Computed values

Crystal  System  Theory  Result
hydroxylated α-Al2O3(0001), with 15.3 bridging OH per nm²  reaction O-H* + AlMeCl2 → O-AlCl2* + CH4 (first ligand exchange), 1.37 nm² cell  r²SCAN+rVV10  d_Al–O (newly formed bond, final state) 1.77 Å
m-ZrO2(-111) carrying 2.3 terminal OH/nm², 2.3 bridging OH/nm² and 2.3 H2O/nm²  reaction O-H* + AlMe2(OiPr) → O-AlMe(OiPr)* + CH4 (first ligand exchange), 1.33 nm² cell  r²SCAN+rVV10  d_Al-O (new bond, final state) 1.84 Å
hydroxylated monoclinic HfO2(001), with 7.6 bridging OH per nm²  reaction O-H* + AlEt3 → O-AlEt2* + C2H6 (first ligand exchange), 1.06 nm² cell  r²SCAN+rVV10  d_Al–O (newly formed bond, final state) 1.82 Å